DFT results

crystal	case	functional	remark	result
clean silicon(001)-2×1 with its top two layers of germanium	neutral Ga atom on Si's site, 2.36 nm² surface cell	r²SCAN+rVV10	this method missed its lab check	ΔE_seg (L9 → L3, trough site between dimer rows), <0 favourable -0.46 eV; energy change on moving the atom from the ninth to the fourth layer, between dimer rows -0.27 eV; E_seg(9→4), site below a dimer row, negative = favourable -0.11 eV; segregation energy from the ninth to the sixth atomic layer, negative if favourable -0.07 eV
H-covered Si(001)-2×1	neutral S atom on Si's site, 2.36 nm² surface cell	rev-vdW-DF2//r²SCAN+rVV10	r2SCAN+rVV10 missed its lab check	ΔE_seg (L9 → L3, trough site between dimer rows), <0 favourable 0.16 eV; energy change on moving the atom from the ninth to the fourth layer, between dimer rows 0.06 eV; E_seg(9→4), site below a dimer row, negative = favourable 0.04 eV; segregation energy from the ninth to the sixth atomic layer, negative if favourable 0.00 eV; segregation energy from the ninth atomic layer to the top atomic layer, with that site's H gone to the gas as ½ H2 (negative if favourable) -1.08 eV
clean silicon(001)-2×1 with its top two layers of germanium	neutral Sb atom on Si's site, 2.36 nm² surface cell	rev-vdW-DF2//r²SCAN+rVV10	r2SCAN+rVV10 missed its lab check; may include the trapping of the dopant's carrier	ΔE_seg (L9 → L3, trough site between dimer rows), <0 favourable -0.40 eV; energy change on moving the atom from the ninth to the fourth layer, between dimer rows -0.29 eV; E_seg(9→4), site below a dimer row, negative = favourable -0.19 eV; segregation energy from the ninth to the sixth atomic layer, negative if favourable -0.10 eV
Cl-covered Si(001)-2×1	neutral N atom on Si's site, 2.36 nm² surface cell	rev-vdW-DF2//r²SCAN+rVV10	r2SCAN+rVV10 missed its lab check; includes a rearrangement of the surface	ΔE_seg (L9 → L3, trough site between dimer rows), <0 favourable 0.19 eV; E_seg(9→3), site below a dimer row, negative = favourable -0.56 eV; energy change on moving the atom from the ninth to the fourth layer, between dimer rows 0.15 eV; E_seg(9→4), site below a dimer row, negative = favourable -0.28 eV; segregation energy from the ninth to the sixth atomic layer, negative if favourable 0.00 eV
clean Si(001)-(2×1) with a top layer of Sb	neutral C atom on Si's site, 2.36 nm² surface cell	ωB97M-V//r²SCAN+rVV10	r2SCAN+rVV10 missed its lab check	ΔE_seg (L9 → L3, trough site between dimer rows), <0 favourable 0.35 eV; E_seg(9→3), site below a dimer row, negative = favourable -0.75 eV; energy change on moving the atom from the ninth to the fourth layer, between dimer rows 0.22 eV; E_seg(9→4), site below a dimer row, negative = favourable -0.48 eV; segregation energy from the ninth to the sixth atomic layer, negative if favourable -0.03 eV